Simulation summary

formula, symmetry, system, theory, density of states N(E) averaged over approximately EF ± 0.2 eV [states/eV per atom]
CuMg3Zn2, Amm2, on the lattice of AgMg3Zn2, r2SCAN+D4, 0.248
W3NbCN3, P3m1, -, WC, 0.388